Calculated properties

With r2SCAN meta-GGA, we obtain for the interstitial-interstitial C–N complex in Cu in No. 225 (supercell with 108 lattice sites) (remark: not checked against measurements; may not be converged with the k-mesh; only an order of magnitude, with no vibrational entropy) a log10 of the equilibrium association constant K = [XY]/([X][Y]) in dilute solution at 100 °C (pair and free-solute concentrations per host atom) of 2.7 and a log10 of the equilibrium association constant K = [XY]/([X][Y]) in dilute solution at 400 °C (pair and free-solute concentrations per host atom) of 2.0.